Formula, Space group, System, Theory, Result
Mo2CAl, P-6m2, -, r²SCAN, orientation-averaged ρλ product 11.45 10⁻¹⁶ Ω m²; basal-plane ρλ 8.746 10⁻¹⁶ Ω m²; c-axis resistivity scaling figure of merit (ρ0λ) 30.06 10⁻¹⁶ Ω m²; Hill-averaged Poisson ratio 0.266; longitudinal sound velocity vl (polycrystalline) 7.274 km s⁻¹; polycrystalline shear wave velocity 4.109 km s⁻¹
LaAg3B2, P6/mmm, -, PET-MAD-S 1.6 (machine-learned potential), formation energy 0.40 eV/atom
Cd2 P2 Sr1, "P-3m1, #164", -, PET-OMat-S (machine-learned potential), average κL at 300 K 3.184 W/(m·K); basal-plane (⊥ c) lattice thermal conductivity at T = 300 K 3.422 W/(m·K); lattice thermal conductivity κL along c at 300 K 2.708 W/(m·K); Tr(κL)/3 at 300 K with zero isotopic mass variance 3.245 W/(m·K)
half-Heusler ZrCoAs, -, -, PET-OMAD-S (machine-learned potential), longitudinal sound velocity vl (polycrystalline) 5.753 km s⁻¹; polycrystalline shear wave velocity 3.214 km s⁻¹; Debye temperature from elastic constants 421.8 K
Li2 Na1 P1, "Fm-3m, #225", -, r²SCAN, second-order elastic constant C44 33.30 GPa; Hill-averaged Poisson ratio 0.203; longitudinal sound velocity vl (polycrystalline) 6.616 km s⁻¹; polycrystalline shear wave velocity 4.037 km s⁻¹; Debye temperature from elastic constants 535.7 K
As2 Ca1 Zn2, "P-3m1, #164", at 4 GPa, r²SCAN, hole effective mass (harmonic mean over directions) 0.186 m_e
Mg1 Pd3, "I4/mmm, #139", -, GGA-PBEsol, volume 15.0 Å^3/atom
Bi2 I1 Lu1 O4, "P4/mmm, #123", -, PET-OMat-S+D3(BJ) (machine-learned potential), average κL at 300 K 4.988 W/(m·K); basal-plane (⊥ c) lattice thermal conductivity at T = 300 K 6.899 W/(m·K); lattice thermal conductivity κL along c at 300 K 1.165 W/(m·K); Tr(κL)/3 at 300 K with zero isotopic mass variance 4.989 W/(m·K)